VZr$_{2}$NbO$_{8}$ (vanadium zirconium niobium oxide) [#82] was studied in PBEsol, where its net magnetic moment μ equals 0.2 μB per atom.
Within PBEsol, In2CS [P3m1] is found to have a softest optical mode frequency at q = 0 (negative if unstable) of 65.26 cm⁻¹.
Within PBE, CdMgZnO$_{3}$ (cadmium magnesium zinc oxide) [#8] is found to have an excess enthalpy over a mechanical mixture of Cm CdZn$_{2}$O$_{3}$ and Cm CdMg$_{2}$O$_{3}$ of -3.345 meV per atom.
As measured, AlN (phase not stated) has an electron affinity of 1.9 eV (clean surface, approximate). Within r2SCAN+rVV10, the (001) surface of rocksalt aluminum nitride (14.2 Å film) is found to have an electron affinity of 1.1 eV.
Within r2SCAN, Co3NiSiGe [Pm] is found to have a net magnetic moment μ of 0.4 μB per atom.
Within PET-OMat-S (machine-learned potential), Ti$_{6}$Si$_{6}$C$_{11}$As [#156] (middle pair) is found to have a binding energy E$_{b}$ of the defect pair (negative for attraction) of -0.730 eV.
The (100) surface of GeTiO$_{4}$ [#65] (9.7 Å film) was studied in LDA, where its calculated E$_{g}$^dir equals 0.811 eV.
Within PBE, the (11-20) surface of delta-WN [P-6m2] (5.7 Å film) (remark: doubtful) is found to have a density of electronic states g(E) within roughly 0.2 eV on either side of the Fermi level of 0.346 states/eV per atom.